Calculated properties

- low-density a-InGaZnO4 (ρ = 5.53 g/cm³), O atom (bonded to 2 In and 2 Zn; 2.97 Å from the defect) at an O vacancy holding one H (charge +1; as H on metal; the missing O was bonded to 1 Ga and 2 Zn; nearest metals Ga at 1.7 Å, Zn at 2.0 Å, Ga at 3.0 Å, Zn at 3.1 Å and Ga at 3.7 Å): HSE06 on r2SCAN geometries (remark: such values missed their lab check; a learned potential made the glass) quadrupole coupling C_Q of ¹⁷O -2.59 MHz
- gaseous MoO2Cl(OiPr), name: chloro(isopropoxo)dioxomolybdenum: ωB97M-V//ωB97X-D3(BJ) change in the anion's energy on relaxing from the neutral's geometry -0.92 eV
- an extra Cu atom in amorphous ZrSiO4, charge +2, mean over cells: r2SCAN (remark: a learned potential made the glass) Bader charge of Cu (at the transition state of migration) 1.18 e, net spin moment (at the transition state of migration) 1 μB, distance from Cu to its nearest atom (at the transition state of migration) 1.91 Å, strain energy of the glass (at the transition state of migration) 2.79 eV
- Si(100)-(2×1) with two H per dimer, one on each dimer atom, reaction EtOH → OEt* + H* (by O-H scission, opening one of the surface's Si-Si bonds; EtOH = ethanol), in-plane cell area 1.18 nm²: ωB97M-V//r2SCAN+rVV10 (remark: r2SCAN+rVV10 missed its lab check on barriers) activation barrier (from the adsorbed state) 1.24 eV, transition-state energy (relative to the separated reactants) 0.86 eV
- bixbyite In2O3 (space group Ia-3), vacancy of In, charge +2, spin 3/2, on the In site with 6 O at a mean 2.19 Å, about C2 symmetry, nucleus: In with 6 O at 2.15 to 2.24 Å, 4.79 Å from the atom with the most spin: r2SCAN on HSE06 geometries (remark: a lower, rearranged state exists; the state is in doubt; the ground state is unsure; the sign means little, as η is near 1) quadrupole coupling eQVzz/h of ¹¹⁵In -77.4 MHz
- alpha-aluminum oxide (space group #167), O_i–O_i complex, charge -1, spin 1/2, about C1 symmetry, nucleus: O with 4 Al at 1.83 to 1.99 Å, 2.29 Å from the atom with the most spin: r2SCAN on HSE06 geometries (remark: this charge is never the stable one; in a test radical the isotropic part was over 25% off the all-electron value) isotropic ¹⁷O hyperfine coupling a -11.4 MHz, axial ¹⁷O hyperfine coupling b (A∥ = a + 2b) -3.60 MHz
- gas-phase dissociative electron attachment e⁻ + AlHMeCl → AlMeCl + H⁻: PBE0-D3(BJ)//ωB97X-D3(BJ) (remark: not checked against measurements) thermochemical threshold energy at 0 K 2.78 eV
- amorphous Ga2O3, Ga atom (bonded to 4 O; 3.43 Å from the defect) (the lower in coupling of 2 such) at an O vacancy holding one H (charge -1; as H on metal; the missing O was bonded to 4 Ga; nearest metals Ga at 1.2 Å, Ga at 1.5 Å, Ga at 3.2 Å, Ga at 3.4 Å and Ga at 3.4 Å): HSE06 on r2SCAN geometries (remark: such values missed their lab check; a learned potential made the glass; metals trap two of the electrons, and in HSE06 such forms are almost never as stable as charge +1) quadrupole coupling C_Q of ⁷¹Ga -26.7 MHz
- O diffusion along the coincidence interface of Rh(111) with Al-terminated α-Al2O3(0001), periodic interface cell with 3:1 surface cells, 30° between the lattices, Al2O3 strain -2.2% × -2.2%: PBEsol (remark: the same calculation in r2SCAN missed its lab check; an idealized interface; a lower path may exist; the cell's two interfaces act on each other across the thin layer) migration barrier of the interstitial O (along [-101]) 1.25 eV, migration barrier of the interstitial O (along [1-21]) 1.25 eV
- clean monoclinic ZrO2(-111) slab, surface O atom (bonded to 2 Zr, and to Si of the adsorbate; 0.2 Å above the adsorbate-free surface's top heavy atom) beside reacted SiH2I2 (split into H2ISi (on O and Zr) and I (on Zr)), adsorbed at an areal density of 0.75/nm²: PBEsol ΔSCF on r2SCAN+rVV10 geometries (remark: its lab check passed, but had no case like this; other products may be lower) core-level O 1s binding energy (from the vacuum level of the adsorbate-free surface, calibrated to one measured line) 536.45 eV, core-level O 1s binding-energy shift (relative to the substrate's own line) 1.11 eV
- PO on Al-terminated θ-CuAl2(001): r2SCAN+rVV10//rev-vdW-DF2 (remark: the same calculation in rev-vdW-DF2 missed its lab check) formation energy (against H2O(g), PH3(g) and H2(g)) -1.85 eV
- a-HfO2 slab with 6.7 surface OH per nm², reaction O-H* + Hf(NMe2)4 → O-Hf(NMe2)3* + HNMe2 (Hf(NMe2)4 = tetrakis(dimethylamido)hafnium) at a full inhibitor layer of methanethiol (bound by MeSH + OH* → CH3S* + H2O; 3.3 per nm²), less one molecule per cell,, in-plane cell area 1.19 nm²: optB88-vdW//r2SCAN+rVV10 (remark: not checked against measurements; one patch of a glass that a learned potential made) transition-state energy (relative to the separated reactants) -1.45 eV, activation barrier (from the adsorbed state) 0.03 eV, shift of the transition-state energy by the inhibitor (inhibited less uninhibited surface, each at its best site) 0.56 eV, reaction energy (from the separated reactants to the adsorbed products) -1.95 eV, reaction energy (from the separated reactants to the separated products) -1.85 eV
- amorphous SiO2 with 4.1 OH per nm², band of the rock of CH3 bonded to N (mixed with the antisymmetric N-C stretch of CH3 bonded to N; the 4th highest in wavenumber of 4 such; one mode per cell) at the reacting site after the step O-H* + O-Hf(C5H5)(NMe2)2* → (O)2Hf(C5H5)(NMe2)* + HNMe2 (earlier: HfCp(NMe2)3 binds at O-H and loses NMe2 as HNMe2), 1.5 nm² cell: PBEsol (remark: not checked against measurements; one small patch, and a learned potential made the glass; the product may have lower forms) infrared intensity (per cell, field normal to the surface) 0.0 km/mol
- an interstitial O2 molecule in amorphous In-Ga oxide (In:Ga = 3:1), at a site beside a void where it rests at charge 0 as a triplet O2 molecule, with O bonded to no metal, and O bonded to no metal, Fermi level at the conduction band minimum, against O2 gas: r2SCAN (remark: a learned potential made the glass; not checked against measurements, and a related check on crystals missed; without dispersion; one site in one model) formation energy (charge 0) 0.93 eV, formation energy (charge -1) 0.83 eV, formation energy (charge -2) 0.66 eV
- the aqueous cleavage of the Ti-N bond of Ti(OH)3-NHTi(OH)3 (a cluster model of the oxidised surface of a nitride of Ti) by HCl, 3 further explicit waters, etchant at 1 mol/L, its parts already together, a path on which the metal first binds the new group: r2SCAN-D4/SMD//B3LYP-D4 (remark: this method missed its lab check; the metal has fewer neighbors than in many solids, so may react far more easily than its film; the metal may hold too few waters; ωB97M-V's barriers on metals are below measured ones; forms with a further bridge, which can be much lower, were left out) Gibbs energy barrier at 25 °C (largest rise from the reactants or any minimum reached first) 11.6 kJ/mol, log10 of the Eyring rate per bond in s⁻¹ (25 °C, 1 mol/L of preassociated etchant) 10.8
- Cl/Ge(110), reaction SiH2Cl2(g) + Cl* → H* + SiHCl3(g) (exchange with a surface group; the two bonds swap partners) at a surface Ge atom, in-plane supercell area 1.36 nm²: r2SCAN+rVV10 (remark: not checked against measurements; includes the strain of a crowded layer) activation barrier (from the adsorbed state) 2.06 eV, transition-state energy (relative to the separated reactants) 1.73 eV, reverse barrier (from the adsorbed products) 2.76 eV, overall barrier (largest rise from any state to a later one, desorption included) 2.06 eV
- fcc Cu(111) / L12 Al3Zr(111) junction, stack given from the bottom upwards, 16:3 matched surface cells, coherency strain up to 0.5%, azimuthal misorientation 30° between successive crystals' close-packed rows: LAK + Landauer transport (remark: the same calculation in r2SCAN missed its lab check on sharp joins of pure metals; an idealized interface) specific resistance 1.40 fΩ m², mean electron reflection probability (incident from the lower Cu) 64.1 %, mean electron reflection probability (incident from the upper Al3Zr) 48.0 %, Landauer conductance per area 0.3991 ×10¹⁵ S/m²
- monoclinic P21/c ZrO2 doped with 3.12% Te on the cation sites, relaxed lattice parameters and positions (zero stress), one Zr31TeO64 SQS, no configurational averaging: LDA (remark: not checked against measurements) energy relative to the polar Pca21 phase -40.4 meV per formula unit
- α-Ti (space group P63/mmc), Cd on Ti's site: PBEsol (remark: this method missed its lab check) relaxation volume 2.5 Å³, slope of the formation energy with tensile biaxial strain in the (001) plane 7 meV/%, slope of the formation energy with tensile strain under uniaxial stress along [100] 2 meV/%
- Ru(0001) surface, no adsorbates or surface termination groups, reaction Et* + H* → C2H6 (ligand's removal by adsorbed hydrogen; following C2H6 → Et* + H*), in-plane supercell area 1.01 nm²: rev-vdW-DF2//r2SCAN+rVV10 (remark: not checked against measurements) activation barrier 0.87 eV, reverse barrier (from the adsorbed products) 0.60 eV
- gaseous ZrClBr2⁺, singlet, cation of: dibromochlorozirconium: ωB97X-D3(BJ) Zr-Cl distance 2.250 Å, Zr-Br distance (center to ligand) 2.390 Å, Br-Zr-Br angle 110 degrees, Br-Zr-Cl angle 110 degrees
- Li5Sn2 (space group #166), r2SCAN lattice parameters and atomic positions: PBEsol + Boltzmann transport with a constant mean free path (remark: the same calculation in r2SCAN missed its lab check) ordinary weak-field Hall coefficient at 295 K (negative if electron-like) (field along a) 3.04 ×10⁻¹⁰ m³/C, ordinary weak-field Hall coefficient at 295 K (negative if electron-like) (field along c) 2.23 ×10⁻¹⁰ m³/C, ordinary weak-field Hall coefficient at 295 K (negative if electron-like) (averaged over directions) 2.77 ×10⁻¹⁰ m³/C
- Al(Me-amd) adsorbed on Al/Rh-terminated RhAl(110), Me-amd: N,N'-dimethylacetamidinate: RPBE//rev-vdW-DF2 (remark: the same calculation in rev-vdW-DF2 missed its lab check) formation energy (against Al(s), CH4(g), NH3(g) and H2(g)) 3.12 eV
- symmetrical Σ = 9 [1-10] (114) tilt boundary in f.c.c. Au: LAK + Landauer transport (remark: the same calculation in r2SCAN missed its lab check; a lower structure may exist; may depend on the cell's size) specific resistance 0.127 fΩ m², mean electron reflection probability 10.0 %, Landauer conductance per area 0.7911 ×10¹⁵ S/m²